First-principles data

Calculations on the band of the Si-H stretch of SiH2 bonded to two Si (2 modes per cell) at the reacting site before the step Si2H5* → SiH* + SiH4(g) (at two bonded surface atoms (Si-Si2H5 and Si-H)) on (110)-oriented silicon with hydrogen surface termination outside the reaction site (1.3 nm² cell) with DFT-PBEsol (remark: not checked against measurements; rough, from few k-points) yield an infrared band strength per cell, summed over the two in-plane axes of 170 km/mol.